Crystal & Space group & Case & Method & Remark & Defect formation energy at mid-gap [eV] & Preferred defect charge q with the electron chemical potential at mid-gap [e] \\
\hline
2H-MoTe2 & P63/mmc & B on Te's site, with the pure elements as reservoirs & r2SCAN+rVV10 with HSE06 band edges & not checked against measurements & 2.48 & -1 \\